DFT results

We ran r2SCAN+rVV10 on non-crystalline Sn0.13Sb0.08Te0.79 (remark: a learned potential made the glass; this method failed its lab check; its conductivities tend to be low) and found that its κ_AF at 600 K is 0.164 W/mK. When non-crystalline Ge0.34Te0.35Se0.31 is calculated with r2SCAN+rVV10 (remark: a learned potential made the glass; this method failed its lab check; its conductivities tend to be low), the κ_AF at 600 K is 0.139 W/mK. We ran r2SCAN+rVV10 on non-crystalline La0.61Hf0.39O1.695 (remark: a learned potential made the glass; this method failed its lab check; its conductivities tend to be low) and found that its κ_AF at 600 K is 0.829 W/mK. When amorphous Hf76Si24 oxide is calculated with r2SCAN+rVV10 (remark: a learned potential made the glass; this method failed its lab check; its conductivities tend to be low), the κ_AF at 100 K is 0.354 W/mK, the κ_AF at 150 K is 0.484 W/mK, the κ_AF at 200 K is 0.583 W/mK, the κ_AF at 250 K is 0.656 W/mK, the κ_AF at 400 K is 0.780 W/mK and the κ_AF at 500 K is 0.820 W/mK.